{"compound": "amorphous Ni56Ir28P16", "method": "r2SCAN meta-GGA", "remark": "a learned potential made the glass", "Kubo-Greenwood resistivity at 300 K [μΩ cm]": 117}
{"compound": "amorphous Si44H38B18 (1.761 g/cm3)", "method": "r²SCAN+rVV10", "remark": "a learned potential made the glass; the alloy has partly unmixed; this method failed its lab check; its conductivities tend to be low", "Allen-Feldman thermal conductivity (600 K) [W/(m K)]": 0.489}
{"compound": "amorphous B37H32N31 at 2.618 g/cm³", "method": "r²SCAN+rVV10", "remark": "a learned potential made the glass; the glass is under strong stress; this method failed its lab check; its conductivities tend to be low", "Allen-Feldman thermal conductivity (600 K) [W/(m K)]": 2.48}
{"compound": "amorphous 58HfO2-30GeO2-12SiO2 (mol%)", "method": "r²SCAN+rVV10", "remark": "a learned potential made the glass; this method failed its lab check; its conductivities tend to be low", "Allen-Feldman thermal conductivity at 300 K [W/(m K)]": 0.649, "thermal diffusivity at 300 K [mm²/s]": 0.287}